Relaxed structures from a DFT study of these cases:
- a Si vacancy with added H near the interface of SiO2 on 4H-SiC(11-20)
- a Si vacancy near the interface of SiO2 on 4H-SiC(11-20)

They can include metastable forms and reference structures, such as a clean host or a free molecule. Learned potentials proposed many of the starting structures, and made any amorphous part.

A periodic cell (C80H5O57Si105, charge -1), relaxed in r2SCAN:
247
Lattice="10.6618 0 0 0 10.0772 0 0.455 0.5969 26.1351" pbc="T T T"
C 8.099 2.118 0.517
Si 2.8 0.159 0.62
C 2.819 2.082 0.582
C 6.415 9.523 0.613
Si 8.115 0.215 0.712
Si 4.567 5.192 0.717
C 4.548 7.082 0.656
C 10.046 7.226 0.735
Si 6.339 7.628 0.661
Si 1.015 2.639 0.768
Si 6.325 2.729 0.766
C 0.928 4.535 0.773
C 6.332 4.601 0.809
Si 9.915 5.356 0.78
C 1.081 9.518 0.752
Si 1.171 7.674 0.886
Si 9.015 2.734 2.136
Si 0.122 0.176 2.224
Si 5.444 0.154 2.162
Si 3.692 2.673 2.186
C 3.679 4.557 2.234
C 7.266 7.112 2.216
Si 9.042 7.775 2.232
C 3.67 9.621 2.191
C 9.01 9.663 2.223
C 5.457 2.043 2.252
C 0.114 2.06 2.258
C 9.022 4.625 2.259
Si 1.906 5.167 2.288
Si 7.244 5.228 2.305
Si 3.715 7.717 2.251
C 1.978 7.037 2.367
Si 2.796 0.172 3.75
C 2.788 2.064 3.736
C 8.128 2.092 3.714
C 6.353 9.62 3.72
Si 8.124 0.199 3.759
Si 1.006 2.685 3.797
Si 6.345 2.686 3.783
C 1.012 4.566 3.813
C 6.343 4.576 3.805
Si 4.572 5.203 3.782
Si 9.904 5.217 3.802
C 4.607 7.103 3.771
C 9.911 7.119 3.776
Si 1.031 7.723 3.824
Si 6.375 7.736 3.765
C 1.023 9.614 3.76
Si 0.128 0.173 5.312
Si 5.46 0.171 5.288
C 0.123 2.064 5.323
C 5.458 2.063 5.31
Si 3.679 2.687 5.296
Si 9.01 2.699 5.294
C 3.682 4.578 5.311
C 9.012 4.585 5.317
Si 1.907 5.206 5.343
Si 7.236 5.211 5.336
C 1.918 7.103 5.344
C 7.248 7.108 5.304
Si 3.695 7.728 5.311
Si 9.02 7.737 5.317
C 3.684 9.617 5.289
C 9.009 9.629 5.294
Si 2.793 0.172 6.841
Si 8.124 0.177 6.844
C 2.789 2.066 6.831
C 8.121 2.07 6.832
C 4.58 7.105 6.839
C 9.911 7.109 6.844
Si 6.356 7.729 6.848
C 1.016 9.62 6.848
C 6.347 9.618 6.828
Si 1.01 2.692 6.871
Si 6.344 2.691 6.859
C 1.015 4.579 6.868
C 6.346 4.58 6.86
Si 4.57 5.208 6.858
Si 9.902 5.211 6.86
Si 1.023 7.731 6.873
C 5.45 2.066 8.39
C 10.784 2.071 8.409
Si 3.673 2.692 8.382
Si 9.006 2.7 8.393
C 3.671 4.58 8.382
C 9.021 4.584 8.372
Si 1.897 5.21 8.418
Si 7.244 5.205 8.403
C 1.913 7.109 8.398
C 7.248 7.104 8.376
Si 3.689 7.729 8.381
Si 9.025 7.728 8.389
C 3.68 9.618 8.376
C 9.012 9.617 8.374
Si 5.457 10.25 8.382
Si 10.786 10.256 8.399
C 2.782 2.065 9.908
C 8.11 2.051 9.916
Si 6.342 2.695 9.941
C 6.328 4.578 9.921
Si 4.571 5.206 9.922
C 4.589 7.101 9.895
C 9.923 7.104 9.909
Si 1.026 7.735 9.94
Si 6.365 7.727 9.917
C 1.01 9.629 9.935
C 6.341 9.616 9.915
Si 8.119 10.247 9.918
Si 2.787 10.25 9.925
Si 1.004 2.704 9.968
C 1.018 4.585 9.957
Si 9.891 5.205 9.965
C 8.93 4.552 11.345
Si 3.664 2.693 11.444
C 7.273 7.104 11.437
Si 3.71 7.718 11.431
C 5.442 2.069 11.485
C 10.767 2.098 11.525
Si 8.995 2.737 11.472
C 3.701 4.571 11.456
Si 1.911 5.228 11.503
Si 7.26 5.2 11.458
C 1.944 7.116 11.454
Si 9.058 7.694 11.458
C 3.682 9.61 11.457
C 9.007 9.614 11.45
Si 5.445 10.256 11.459
Si 10.779 10.268 11.488
C 2.733 2.046 12.929
C 4.652 7.04 12.905
C 8.081 2.037 12.999
Si 6.334 2.692 13.043
C 6.373 4.571 13.025
Si 4.599 5.158 13.011
C 9.991 7.24 12.996
Si 1.096 7.713 13.017
Si 6.391 7.734 12.951
C 1.011 9.622 13.016
C 6.307 9.626 12.99
Si 2.771 10.241 12.998
Si 8.088 10.221 12.982
Si 1.001 2.777 13.082
C 1.276 4.622 13.099
H 9.399 4.891 13.563
Si 3.573 2.611 14.45
Si 3.87 7.686 14.406
Si 8.96 2.709 14.457
C 8.997 4.565 14.531
Si 7.282 5.286 14.509
C 7.27 7.152 14.502
Si 9.039 7.667 14.526
C 3.731 9.53 14.49
C 8.994 9.545 14.462
Si 10.702 10.215 14.511
C 5.361 2.04 14.577
C 10.715 2.035 14.594
C 3.764 4.508 14.622
Si 2.023 5.334 14.62
C 2.096 7.217 14.552
Si 5.459 10.226 14.584
H 8.495 9.906 15.371
H 2.879 2.1 15.648
O 4.77 7.273 15.747
O 0.989 5.052 15.848
O 3.067 9.496 15.818
O 6.214 9.467 15.841
O 5.506 2.692 15.893
O 6.446 5.025 15.897
Si 10.038 5.29 15.888
O 9.721 6.905 15.853
O 0.562 9.47 15.874
O 8.454 2.296 15.99
O 0.341 2.416 16.006
Si 5.013 4.281 16.003
Si 6.311 7.818 15.967
Si 1.793 8.419 15.958
Si 9.686 2.798 16.946
O 9.617 4.416 17.218
O 4.366 4.605 17.444
O 6.947 7.493 17.437
O 1.673 7.623 17.356
O 9.685 2.064 18.359
Si 1.742 7.787 18.949
Si 7.172 8.126 18.917
Si 4.565 4.264 18.994
O 8.617 8.876 18.985
O 3.325 8.008 19.236
O 5.866 9.065 19.16
O 4.037 2.785 19.294
O 6.13 4.321 19.376
O 0.648 8.915 19.374
O 3.687 10.41 19.633
O 1.405 6.464 19.835
Si 9.32 2.108 19.921
O 3.748 5.286 19.919
Si 4.413 9.014 19.861
Si 9.847 9.207 20.008
Si 3.306 1.737 20.246
O 1.719 2.012 20.246
O 7.767 2.439 20.179
O 7.2 7.085 20.153
O 9.701 0.659 20.484
O 10.166 3.205 20.75
Si 6.882 3.69 20.661
Si 2.466 5.699 20.8
Si 0.992 2.983 21.315
O 7.75 4.862 21.341
O 1.737 4.409 21.427
O 9.731 8.392 21.392
O 4.611 8.647 21.423
Si 7.179 6.347 21.591
O 3.72 1.776 21.806
O 5.81 3.248 21.766
O 3.022 6.615 22.024
O 5.66 6.349 22.168
Si 4.416 7.364 22.388
Si 5.001 2.205 22.672
O 8.11 6.998 22.742
O 1.017 2.292 22.792
Si 8.991 8.349 22.819
O 5.903 0.92 22.985
O 7.995 9.578 23.127
Si 7.195 0.661 23.921
O 8.078 2.027 23.924
O 4.415 7.888 23.913
O 4.531 2.895 24.042
O 10.041 3.771 24.045
O 10.134 8.278 23.968
Si 0.858 3.13 24.165
O 2.223 4.02 24.339
O 7.591 4.562 24.43
Si 8.643 3.304 24.745
Si 3.636 3.666 25.126
Si 3.962 8.351 25.381
Si 10.3 8.981 25.407
O 6.474 10.471 25.377
O 4.316 5.096 25.527
Si 7.764 5.796 25.502
O 7.445 7.421 25.461
O 0.965 9.958 25.523
O 3.869 9.991 25.478
O 9.145 10.116 25.521
O 0.756 2.452 25.635
H 6.013 2.887 25.735
O 9.375 5.655 25.672
O 2.471 7.746 25.7
H 1.911 5.529 26.039

A periodic cell (C80H5O57Si105, charge -1, net moment 2 μB), relaxed in r2SCAN:
247
Lattice="10.6618 0 0 0 10.0772 0 0.455 0.5969 26.1351" pbc="T T T"
C 8.101 2.116 0.518
Si 2.803 0.157 0.62
C 2.822 2.08 0.581
C 6.417 9.521 0.614
Si 8.117 0.213 0.712
Si 4.569 5.19 0.718
C 4.549 7.08 0.658
C 10.048 7.224 0.736
Si 6.341 7.625 0.661
Si 1.017 2.635 0.765
Si 6.327 2.726 0.766
C 0.93 4.532 0.773
C 6.334 4.598 0.81
Si 9.918 5.354 0.781
C 1.084 9.515 0.753
Si 1.173 7.671 0.886
Si 9.018 2.731 2.135
Si 0.124 0.173 2.224
Si 5.446 0.151 2.162
Si 3.694 2.67 2.185
C 3.682 4.554 2.235
C 7.268 7.109 2.217
Si 9.044 7.773 2.233
C 3.672 9.618 2.192
C 9.012 9.66 2.225
C 5.459 2.04 2.252
C 0.117 2.057 2.257
C 9.024 4.622 2.261
Si 1.908 5.164 2.287
Si 7.246 5.225 2.305
Si 3.717 7.714 2.251
C 1.98 7.034 2.368
Si 2.798 0.168 3.75
C 2.791 2.061 3.736
C 8.13 2.089 3.714
C 6.354 9.617 3.721
Si 8.126 0.196 3.759
Si 1.009 2.681 3.795
Si 6.348 2.683 3.782
C 1.014 4.563 3.814
C 6.346 4.573 3.807
Si 4.574 5.2 3.782
Si 9.907 5.214 3.804
C 4.609 7.1 3.772
C 9.912 7.116 3.779
Si 1.034 7.72 3.825
Si 6.377 7.733 3.766
C 1.025 9.61 3.761
Si 0.131 0.169 5.312
Si 5.462 0.167 5.288
C 0.125 2.06 5.322
C 5.46 2.06 5.31
Si 3.681 2.684 5.295
Si 9.013 2.694 5.292
C 3.684 4.574 5.313
C 9.015 4.581 5.321
Si 1.909 5.203 5.342
Si 7.239 5.208 5.336
C 1.919 7.1 5.346
C 7.25 7.105 5.306
Si 3.697 7.724 5.313
Si 9.022 7.734 5.319
C 3.686 9.614 5.29
C 9.011 9.625 5.296
Si 2.796 0.168 6.842
Si 8.126 0.172 6.845
C 2.791 2.062 6.831
C 8.123 2.066 6.83
C 4.582 7.101 6.841
C 9.911 7.106 6.85
Si 6.357 7.727 6.849
C 1.018 9.617 6.849
C 6.349 9.616 6.829
Si 1.013 2.687 6.869
Si 6.345 2.686 6.858
C 1.019 4.575 6.869
C 6.349 4.576 6.86
Si 4.574 5.206 6.858
Si 9.905 5.209 6.86
Si 1.026 7.727 6.875
C 5.454 2.062 8.389
C 10.786 2.067 8.406
Si 3.676 2.686 8.382
Si 9.009 2.69 8.387
C 3.681 4.575 8.386
C 9.018 4.578 8.377
Si 1.907 5.208 8.415
Si 7.242 5.207 8.399
C 1.915 7.105 8.401
C 7.248 7.103 8.379
Si 3.691 7.725 8.384
Si 9.024 7.727 8.397
C 3.681 9.614 8.377
C 9.013 9.615 8.378
Si 5.458 10.245 8.384
Si 10.788 10.25 8.4
C 2.786 2.061 9.907
C 8.112 2.053 9.91
Si 6.341 2.688 9.941
C 6.345 4.576 9.922
Si 4.578 5.204 9.928
Si 9.908 5.207 9.923
C 4.589 7.098 9.9
C 9.92 7.101 9.923
Si 1.027 7.731 9.946
Si 6.365 7.726 9.924
C 1.011 9.623 9.936
C 6.342 9.615 9.918
Si 2.789 10.245 9.928
Si 8.12 10.242 9.924
Si 1.009 2.693 9.966
C 1.023 4.58 9.95
Si 3.669 2.687 11.447
C 8.969 4.537 11.368
C 7.274 7.102 11.445
Si 3.704 7.714 11.439
C 5.447 2.07 11.483
C 10.772 2.086 11.519
Si 8.992 2.68 11.457
C 3.701 4.569 11.459
Si 1.918 5.223 11.497
Si 7.239 5.203 11.465
C 1.931 7.111 11.464
Si 9.053 7.717 11.483
C 3.68 9.605 11.458
C 9.003 9.624 11.456
Si 5.444 10.255 11.466
Si 10.781 10.259 11.493
H 9.477 4.888 12.273
C 2.744 2.034 12.923
C 4.651 7.042 12.908
C 8.09 2.052 12.995
Si 6.342 2.698 13.046
C 6.378 4.578 13.024
Si 4.603 5.162 13.017
C 9.955 7.258 13.032
Si 1.07 7.724 13.031
Si 6.39 7.742 12.965
C 1.006 9.623 13.022
C 6.307 9.635 12.994
Si 2.768 10.237 13
Si 8.089 10.234 13.003
Si 1.013 2.744 13.084
C 1.275 4.58 13.092
Si 3.576 2.609 14.446
Si 8.991 2.779 14.433
Si 3.861 7.688 14.408
Si 7.326 5.308 14.501
C 2.087 7.217 14.548
C 7.261 7.175 14.511
C 3.729 9.531 14.489
C 8.979 9.575 14.494
Si 10.691 10.227 14.522
C 5.366 2.047 14.576
C 10.728 2.042 14.591
C 3.751 4.508 14.611
C 9.004 4.606 14.552
Si 2.011 5.336 14.629
Si 9.027 7.701 14.551
Si 5.455 10.23 14.591
H 8.491 9.983 15.387
H 2.881 2.095 15.642
O 4.754 7.275 15.752
O 3.062 9.494 15.815
O 5.503 2.705 15.888
O 0.984 5.075 15.854
O 6.43 5.053 15.868
Si 10.026 5.322 15.876
O 9.715 6.945 15.88
O 0.564 9.479 15.879
O 6.196 9.472 15.853
O 8.473 2.328 15.965
O 0.357 2.437 15.996
Si 5.012 4.296 15.992
Si 6.296 7.82 15.972
Si 1.785 8.419 15.959
Si 9.697 2.831 16.931
O 9.648 4.441 17.232
O 4.365 4.611 17.435
O 6.93 7.492 17.442
O 1.677 7.626 17.358
O 9.688 2.075 18.338
Si 7.169 8.127 18.916
Si 4.562 4.274 18.986
Si 1.739 7.792 18.951
O 8.614 8.876 18.981
O 3.32 8.015 19.246
O 5.867 9.069 19.169
O 4.037 2.794 19.293
O 6.125 4.336 19.375
O 0.646 8.922 19.372
O 3.693 10.417 19.635
O 1.399 6.472 19.841
Si 9.322 2.118 19.898
O 3.742 5.294 19.91
Si 4.413 9.019 19.866
Si 9.843 9.215 20
Si 3.308 1.745 20.243
O 1.72 2.014 20.243
O 7.768 2.45 20.158
O 7.202 7.088 20.154
O 9.696 0.668 20.467
O 10.166 3.21 20.739
Si 6.884 3.696 20.651
Si 2.464 5.703 20.798
Si 0.99 2.986 21.307
O 7.751 4.863 21.34
O 1.737 4.411 21.425
O 9.729 8.406 21.39
O 4.609 8.652 21.43
Si 7.182 6.348 21.589
O 3.72 1.786 21.805
O 5.818 3.244 21.759
O 3.024 6.613 22.025
O 5.664 6.351 22.168
Si 4.418 7.364 22.387
Si 5.004 2.209 22.667
O 8.115 6.998 22.741
O 1.014 2.295 22.786
Si 8.991 8.351 22.816
O 5.9 0.921 22.988
O 7.992 9.576 23.132
Si 7.193 0.66 23.922
O 8.079 2.024 23.927
O 4.418 7.883 23.915
O 4.539 2.902 24.039
O 10.042 3.772 24.048
O 10.135 8.278 23.967
Si 0.86 3.129 24.16
O 2.225 4.018 24.339
O 7.592 4.56 24.432
Si 8.644 3.302 24.745
Si 3.639 3.665 25.123
Si 3.964 8.348 25.381
Si 10.303 8.978 25.406
O 6.475 10.47 25.38
O 4.316 5.095 25.53
Si 7.766 5.795 25.502
O 7.446 7.418 25.462
O 0.969 9.954 25.524
O 3.871 9.988 25.479
O 9.149 10.114 25.524
O 0.76 2.449 25.632
H 6.015 2.885 25.736
O 9.376 5.654 25.675
O 2.473 7.742 25.702
H 1.913 5.527 26.039

A periodic cell (C80H5O57Si105, charge -1, net moment 2 μB), relaxed in r2SCAN:
247
Lattice="10.6618 0 0 0 10.0772 0 0.455 0.5969 26.1351" pbc="T T T"
C 8.103 2.115 0.515
Si 2.804 0.156 0.616
C 2.824 2.079 0.578
C 6.418 9.521 0.611
Si 8.119 0.212 0.709
Si 4.57 5.19 0.716
C 4.551 7.079 0.654
C 10.049 7.223 0.733
Si 6.343 7.625 0.658
C 1.085 9.515 0.75
Si 1.019 2.635 0.763
Si 6.329 2.726 0.764
C 0.932 4.532 0.771
C 6.336 4.598 0.808
Si 9.919 5.354 0.779
Si 1.174 7.67 0.883
Si 9.02 2.731 2.134
Si 0.126 0.172 2.221
Si 5.448 0.151 2.16
Si 3.696 2.67 2.182
C 3.683 4.553 2.232
C 7.269 7.109 2.214
Si 3.718 7.713 2.248
Si 9.046 7.772 2.23
C 3.674 9.618 2.189
C 9.014 9.66 2.222
C 5.461 2.039 2.25
C 0.119 2.057 2.254
C 9.026 4.622 2.26
Si 1.91 5.163 2.285
Si 7.248 5.225 2.304
C 1.981 7.034 2.365
Si 2.8 0.168 3.746
C 2.793 2.06 3.733
C 8.133 2.089 3.712
C 6.356 9.617 3.718
Si 8.127 0.196 3.757
Si 1.011 2.681 3.793
Si 6.35 2.683 3.781
C 1.016 4.563 3.811
C 6.348 4.573 3.805
Si 4.576 5.2 3.78
Si 9.909 5.214 3.803
C 4.611 7.1 3.769
C 9.914 7.116 3.776
Si 1.035 7.72 3.822
Si 6.379 7.732 3.763
C 1.027 9.61 3.758
Si 0.132 0.169 5.309
Si 5.464 0.167 5.286
C 0.127 2.059 5.319
C 5.463 2.06 5.308
Si 3.684 2.683 5.292
Si 9.015 2.694 5.292
C 3.686 4.574 5.31
C 9.017 4.581 5.322
Si 1.911 5.203 5.34
Si 7.241 5.208 5.336
C 1.921 7.099 5.342
C 7.252 7.105 5.304
Si 3.699 7.724 5.309
Si 9.024 7.734 5.317
C 3.688 9.613 5.286
C 9.012 9.625 5.293
Si 2.797 0.168 6.838
Si 8.128 0.173 6.843
C 2.794 2.062 6.827
C 8.126 2.067 6.831
C 4.584 7.101 6.837
C 9.913 7.106 6.847
Si 6.36 7.727 6.846
C 1.019 9.616 6.845
C 6.351 9.615 6.826
Si 1.015 2.687 6.866
Si 6.349 2.687 6.856
C 1.021 4.575 6.866
C 6.353 4.576 6.86
Si 4.577 5.205 6.856
Si 9.908 5.209 6.864
Si 1.027 7.727 6.871
C 5.457 2.063 8.387
C 10.789 2.066 8.403
Si 3.679 2.686 8.378
Si 9.012 2.694 8.392
C 3.681 4.574 8.382
C 9.025 4.581 8.386
Si 1.907 5.206 8.411
Si 7.248 5.205 8.404
C 1.916 7.104 8.396
C 7.25 7.103 8.376
Si 3.692 7.724 8.379
Si 9.026 7.725 8.393
C 3.683 9.613 8.372
C 9.014 9.614 8.374
Si 5.46 10.246 8.38
Si 10.789 10.249 8.396
C 2.787 2.058 9.902
C 8.118 2.054 9.913
Si 6.349 2.692 9.939
C 1.028 4.578 9.948
C 6.344 4.579 9.923
Si 4.583 5.201 9.923
C 4.588 7.096 9.895
C 9.921 7.104 9.92
Si 1.027 7.729 9.94
Si 6.364 7.724 9.919
C 1.012 9.621 9.931
C 6.343 9.614 9.913
Si 2.789 10.243 9.921
Si 8.121 10.246 9.919
Si 1.01 2.693 9.96
Si 9.911 5.21 9.963
Si 3.676 2.682 11.437
C 8.94 4.53 11.355
C 7.27 7.104 11.441
Si 3.704 7.712 11.431
C 9.001 9.622 11.448
C 5.449 2.066 11.477
C 10.776 2.083 11.516
Si 9 2.704 11.475
C 3.706 4.563 11.452
Si 1.942 5.21 11.481
Si 7.256 5.205 11.48
C 1.933 7.103 11.457
Si 9.046 7.715 11.47
C 3.68 9.601 11.452
Si 5.445 10.253 11.458
Si 10.777 10.259 11.483
C 2.752 2.03 12.916
C 4.648 7.037 12.902
C 8.082 2.041 12.989
Si 6.339 2.693 13.039
C 6.365 4.571 13.02
Si 4.601 5.157 13.006
C 9.95 7.278 13.019
Si 1.078 7.73 13.018
Si 6.386 7.741 12.956
C 1.005 9.623 13.014
C 6.303 9.631 12.989
Si 2.771 10.234 12.992
Si 8.085 10.23 12.991
Si 1.033 2.729 13.068
C 1.206 4.599 13.069
H 10.838 4.973 13.085
Si 3.579 2.597 14.442
Si 8.98 2.765 14.417
Si 3.86 7.685 14.4
C 8.97 4.592 14.53
Si 7.3 5.303 14.489
C 2.086 7.209 14.538
C 7.253 7.17 14.503
Si 9.013 7.704 14.541
C 3.728 9.527 14.483
C 8.976 9.574 14.485
Si 10.689 10.225 14.513
C 5.367 2.042 14.572
C 10.727 2.044 14.575
C 3.745 4.498 14.603
Si 2.026 5.322 14.609
Si 5.455 10.225 14.585
H 8.487 9.98 15.379
H 2.882 2.083 15.637
O 4.748 7.271 15.747
O 0.965 5.067 15.81
Si 10.012 5.321 15.85
O 3.058 9.489 15.808
O 6.194 9.466 15.848
O 5.501 2.703 15.883
O 6.416 5.056 15.865
O 9.705 6.939 15.863
O 0.56 9.472 15.868
O 8.472 2.316 15.953
O 0.355 2.433 15.984
Si 5.003 4.291 15.986
Si 6.291 7.814 15.967
Si 1.783 8.413 15.951
Si 9.695 2.824 16.915
O 9.628 4.44 17.197
O 1.67 7.617 17.349
O 4.353 4.605 17.429
O 6.927 7.488 17.437
O 9.693 2.087 18.33
Si 1.737 7.79 18.942
Si 7.165 8.126 18.91
Si 4.557 4.27 18.98
O 8.611 8.873 18.974
O 3.319 8.015 19.231
O 5.863 9.069 19.16
O 4.034 2.791 19.288
O 6.121 4.334 19.365
O 0.643 8.919 19.361
O 3.688 10.415 19.634
O 1.399 6.472 19.836
Si 9.322 2.121 19.89
O 3.739 5.292 19.905
Si 4.41 9.017 19.858
Si 9.841 9.214 19.992
O 7.768 2.452 20.146
O 7.196 7.09 20.15
Si 3.305 1.743 20.242
O 1.718 2.013 20.241
O 9.695 0.669 20.453
Si 6.883 3.696 20.642
O 10.165 3.209 20.736
Si 2.462 5.702 20.795
Si 0.988 2.985 21.306
O 7.749 4.864 21.329
O 1.735 4.411 21.421
O 9.729 8.41 21.384
O 4.607 8.645 21.42
Si 7.181 6.348 21.584
O 3.72 1.787 21.803
O 5.82 3.243 21.753
O 3.023 6.611 22.021
O 5.663 6.349 22.166
Si 4.417 7.362 22.384
Si 5.006 2.209 22.664
O 8.117 6.999 22.733
O 1.012 2.294 22.784
Si 8.992 8.352 22.811
O 5.902 0.921 22.983
O 7.993 9.577 23.128
Si 7.194 0.661 23.919
O 8.08 2.025 23.923
O 4.417 7.885 23.91
O 4.541 2.903 24.035
O 10.043 3.771 24.045
O 10.136 8.278 23.962
Si 0.861 3.128 24.159
O 2.227 4.016 24.335
O 7.594 4.56 24.429
Si 8.646 3.302 24.743
Si 3.641 3.665 25.12
Si 3.965 8.348 25.378
Si 10.304 8.978 25.403
O 6.477 10.47 25.376
O 4.318 5.096 25.527
Si 7.768 5.794 25.5
O 7.448 7.418 25.459
O 0.97 9.953 25.521
O 3.873 9.988 25.475
O 9.15 10.114 25.521
O 0.761 2.448 25.63
H 6.016 2.885 25.733
O 9.378 5.652 25.674
O 2.474 7.742 25.698
H 1.914 5.526 26.037

A periodic cell (C80H5O57Si105, net moment 3 μB), relaxed in r2SCAN:
247
Lattice="10.6618 0 0 0 10.0772 0 0.455 0.5969 26.1351" pbc="T T T"
C 8.104 2.116 0.514
Si 2.805 0.158 0.614
C 2.826 2.08 0.577
C 6.419 9.522 0.608
Si 8.12 0.214 0.705
Si 4.572 5.191 0.712
C 4.552 7.08 0.654
C 10.05 7.224 0.733
Si 6.343 7.626 0.655
C 1.086 9.516 0.749
Si 1.021 2.636 0.762
Si 6.33 2.727 0.76
C 0.933 4.533 0.77
C 6.337 4.598 0.806
Si 9.921 5.355 0.775
Si 1.175 7.672 0.881
Si 9.021 2.732 2.128
Si 0.126 0.174 2.217
Si 5.448 0.152 2.155
C 5.462 2.04 2.25
Si 3.698 2.671 2.178
C 3.685 4.555 2.232
C 7.27 7.11 2.214
Si 3.719 7.715 2.244
Si 9.047 7.774 2.226
C 3.675 9.619 2.189
C 9.014 9.661 2.221
C 0.12 2.058 2.255
C 9.027 4.623 2.258
Si 1.911 5.165 2.28
Si 7.249 5.226 2.299
C 1.982 7.035 2.365
Si 2.801 0.169 3.742
C 2.794 2.062 3.733
C 8.134 2.09 3.712
C 6.357 9.618 3.718
Si 8.128 0.197 3.751
Si 1.012 2.682 3.788
Si 6.351 2.684 3.775
C 1.017 4.564 3.811
C 6.349 4.574 3.805
Si 4.577 5.201 3.775
Si 9.91 5.215 3.796
C 4.611 7.101 3.77
C 9.915 7.117 3.776
Si 1.036 7.721 3.817
Si 6.379 7.734 3.758
C 1.027 9.611 3.758
Si 0.133 0.17 5.303
Si 5.464 0.168 5.279
C 0.128 2.061 5.32
C 5.464 2.062 5.309
Si 3.685 2.685 5.287
Si 9.017 2.695 5.284
C 3.687 4.575 5.311
C 9.018 4.582 5.32
Si 1.913 5.205 5.333
Si 7.242 5.209 5.329
C 1.922 7.101 5.343
C 7.253 7.106 5.304
Si 3.7 7.726 5.304
Si 9.024 7.736 5.31
C 3.688 9.615 5.287
C 9.013 9.626 5.293
Si 2.798 0.169 6.832
Si 8.128 0.173 6.835
C 2.795 2.063 6.829
C 8.127 2.067 6.83
Si 6.349 2.688 6.85
Si 4.577 5.207 6.85
Si 9.911 5.211 6.85
C 4.584 7.102 6.839
C 9.914 7.107 6.847
Si 6.359 7.728 6.839
C 1.02 9.618 6.846
C 6.351 9.617 6.827
Si 1.017 2.688 6.859
C 1.022 4.576 6.866
C 6.353 4.577 6.86
Si 1.029 7.729 6.865
C 5.457 2.064 8.389
C 10.789 2.067 8.404
Si 3.679 2.687 8.372
Si 9.013 2.691 8.38
C 3.684 4.575 8.384
C 9.022 4.579 8.377
Si 1.912 5.209 8.402
Si 7.245 5.209 8.393
C 1.918 7.105 8.398
C 7.25 7.104 8.378
Si 3.694 7.727 8.374
Si 9.026 7.727 8.383
C 3.683 9.615 8.374
C 9.016 9.615 8.374
Si 5.46 10.246 8.373
Si 10.791 10.25 8.389
C 2.788 2.061 9.905
C 8.114 2.051 9.91
Si 6.343 2.688 9.934
C 1.031 4.58 9.948
C 6.344 4.577 9.924
Si 4.575 5.206 9.921
Si 9.925 5.216 9.921
C 4.589 7.099 9.899
C 9.925 7.104 9.919
Si 1.033 7.733 9.934
Si 6.363 7.727 9.912
C 1.013 9.624 9.932
C 6.343 9.615 9.915
Si 2.792 10.245 9.917
Si 8.12 10.24 9.91
Si 1.012 2.692 9.953
C 8.912 4.499 11.282
Si 3.671 2.684 11.437
C 7.274 7.108 11.446
Si 3.708 7.716 11.431
C 5.448 2.07 11.481
C 10.777 2.082 11.517
Si 9 2.667 11.462
C 3.699 4.566 11.461
Si 1.934 5.217 11.48
Si 7.23 5.217 11.473
C 1.934 7.107 11.461
Si 9.046 7.726 11.454
C 3.68 9.606 11.456
C 9.004 9.626 11.45
Si 5.445 10.255 11.456
Si 10.784 10.257 11.478
C 2.744 2.039 12.92
C 4.65 7.042 12.907
C 8.083 2.042 12.995
Si 6.333 2.693 13.041
C 6.371 4.577 13.029
Si 4.595 5.164 13.01
C 9.961 7.315 13.023
Si 1.1 7.744 13.022
Si 6.384 7.747 12.959
C 1.008 9.631 13.017
C 6.304 9.634 12.992
Si 2.775 10.24 12.994
Si 8.083 10.224 12.989
Si 1.024 2.726 13.07
C 1.171 4.609 13.076
H 10.798 4.999 13.094
Si 3.574 2.599 14.446
Si 8.978 2.711 14.44
Si 3.864 7.691 14.407
Si 7.257 5.316 14.513
C 2.088 7.213 14.546
C 7.256 7.171 14.511
C 3.726 9.532 14.488
C 8.979 9.576 14.485
Si 10.699 10.218 14.52
C 5.363 2.046 14.573
C 10.728 2.038 14.588
C 3.739 4.501 14.604
C 8.94 4.554 14.636
Si 2.023 5.331 14.619
Si 9.014 7.71 14.559
Si 5.453 10.229 14.589
H 8.485 9.969 15.383
H 2.879 2.087 15.642
O 4.754 7.277 15.75
O 0.975 5.063 15.831
O 3.059 9.494 15.812
O 6.202 9.474 15.847
O 5.496 2.705 15.882
O 6.404 5.049 15.886
Si 10.036 5.325 15.918
O 9.712 6.932 15.868
O 0.56 9.465 15.872
O 8.465 2.314 15.976
O 0.35 2.437 15.991
Si 4.982 4.287 16.007
Si 6.292 7.826 15.986
Si 1.79 8.414 15.969
Si 9.698 2.807 16.946
O 9.625 4.428 17.23
O 4.331 4.603 17.439
O 6.942 7.491 17.438
O 1.666 7.609 17.355
O 9.701 2.063 18.346
Si 7.168 8.126 18.925
Si 4.548 4.266 18.996
Si 1.738 7.787 18.955
O 8.615 8.871 18.976
O 3.32 8.015 19.223
O 5.861 9.064 19.151
O 4.016 2.79 19.29
O 6.117 4.322 19.354
O 0.641 8.916 19.36
O 3.689 10.413 19.631
O 1.399 6.467 19.84
Si 9.319 2.109 19.913
O 3.741 5.297 19.915
Si 4.41 9.015 19.86
Si 9.842 9.205 20.005
O 7.765 2.447 20.138
Si 3.298 1.735 20.249
O 1.71 2.002 20.245
O 7.195 7.084 20.154
O 9.691 0.658 20.472
Si 6.877 3.69 20.639
O 10.163 3.204 20.742
Si 2.46 5.699 20.807
Si 0.988 2.977 21.314
O 7.744 4.857 21.325
O 1.736 4.402 21.422
O 9.729 8.391 21.387
O 4.609 8.639 21.418
Si 7.178 6.34 21.591
O 5.808 3.236 21.74
O 3.714 1.778 21.807
O 3.018 6.613 22.028
O 5.658 6.341 22.166
Si 4.416 7.359 22.387
Si 5.003 2.204 22.664
O 8.113 6.991 22.739
O 1.012 2.287 22.789
Si 8.991 8.344 22.816
O 5.904 0.918 22.98
O 7.995 9.572 23.126
Si 7.196 0.657 23.916
O 8.08 2.023 23.921
O 4.422 7.886 23.911
O 4.545 2.903 24.034
O 10.045 3.771 24.044
O 10.137 8.273 23.964
Si 0.86 3.126 24.161
O 2.227 4.014 24.335
O 7.593 4.559 24.427
Si 8.646 3.301 24.738
Si 3.643 3.665 25.117
Si 3.966 8.35 25.377
Si 10.305 8.978 25.401
O 6.478 10.469 25.374
O 4.318 5.096 25.526
Si 7.769 5.794 25.496
O 7.449 7.418 25.459
O 0.972 9.953 25.521
O 3.875 9.989 25.475
O 9.152 10.113 25.519
O 0.76 2.448 25.634
H 6.015 2.881 25.733
O 9.379 5.652 25.672
O 2.477 7.742 25.699
H 1.916 5.527 26.035
